hydroxylated m-ZrO2(-111) slab with 4.5 bridge-bonded OH per nm² of surface, Cl atom (bonded to Zr of the surface; accepting an H bond from O) of reacted SiHCl3 (split into Cl2HSi (on O and Zr) and Cl (on Zr)), coverage = 0.75/nm2; r2SCAN+rVV10 (remark: other products may be lower); d(Cl–Zr_surf): 2.66 Å; hydrogen-bond distance to the H of the donor O–H group: 2.53 Å; Δz above the uppermost heavy atom of the adsorbate-free surface: 0.6 Å
reaction IrCl* → Ir* + Cl* on Ir(111) precovered with 7.8 CO per nm², lateral cell area: 1.03 nm²; rev-vdW-DF2 (remark: this method puts whole depositions too far uphill; the layer rearranges into a higher form than its reference, and a lower one may exist); ΔE_rxn (species adsorbed separately): 0.74 eV
interstitial hydrogen in amorphous indium gallium zinc oxide (In:Ga:Zn = 5:1:6), 162-atom model no. 5, EF = E_CBM, chemical potential from ½H2; HSE06 (relaxed in HSE06) (remark: a learned potential made the glass; not checked against measurements); lowest defect formation energy over all sites, charge state +1: -1.07 eV; defect formation energy at the lowest-energy site (q = -1, only the hydride counted for q = -1): 0.54 eV; energy of formation at the most favourable site as a hydroxyl group with two neighbouring trapped electrons (charge -1): -0.01 eV
adsorbed Ti cluster of size n = 6 on Al(111), lowest in energy among the flat-lying isomers; r2SCAN+rVV10 (remark: the program warned about an electronic state); shortest Ti-Ti distance in the cluster: 2.59 Å; distance to the nearest surface Al atom: 2.59 Å; μ_spin(cluster), Hirshfeld: 5.2 μ_B; cluster adhesion energy referenced to the unrelaxed gas-phase cluster in its supported shape (positive means bound): 13.83 eV
antipolar orthorhombic (Pbca) ZrO2 with Ge on 6.25% of the cation sites, clamped to the polar phase's (111) plane at +2% biaxial strain, in its own lowest orientation, one quasi-random Zr30Ge2O64 cell; DFT-PBEsol (remark: not checked against measurements); shortest pseudocubic lattice parameter: 5.067 Å; middle pseudocubic lattice parameter: 5.087 Å; longest pseudocubic lattice constant: 5.279 Å
tetragonal In (I4/mmm), cleavage along the (101) plane, body-centred tetragonal structure, cut between atomic planes 2.72 Å apart; PBEsol on rescaled r2SCAN geometries (remark: not checked against measurements; in r2SCAN the structure is unstable, or nearly so, even before it's strained); relaxed work of separation W_sep in the 1×1 surface cell (both surfaces combined): 0.849 J/m2; unrelaxed work of separation (both surfaces combined): 0.849 J/m2; peak cohesive stress in unrelaxed cleavage, approximated by the stress at r2SCAN's peak-stress opening: 5.33 GPa
wurtzite Al0.75Sc0.25N with Si on 8.33% of the cation sites and C on 8.33% of the anion sites, stress-free, one quasi-random Al32Sc12Si4C4N44 cell; r2SCAN+rVV10; effective number of nearest neighbors of Al: 4.0; average first-shell bond length of Al: 1.909 Å; effective number of nearest neighbors of Si: 4.0; average first-shell bond length of Si: 1.819 Å; effective number of nearest neighbors of Sc: 4.0; average first-shell bond length of Sc: 2.079 Å
tetragonal (P42/nmc) ZrO2 with Ce on 6.25% of the cation sites, the dopants occupying adjacent cation planes in turn, normal to the b axis of the polar phase, Zr30Ce2O64 supercell, zero stress; r2SCAN+rVV10; average AIM (Bader) charge of Ce: 2.42 e; average AIM (Bader) charge of Zr: 2.70 e; average AIM (Bader) charge of O: -1.34 e